compound, case, functional, remark, ΔE(triplet → singlet) excluding zero-point energy [eV]
gaseous Ti(NH2)2, name: diamidotitanium, r²SCAN-D4//ωB97X-D3(BJ), "the singlet is spin-contaminated, so the true gap is probably about twice this", 0.38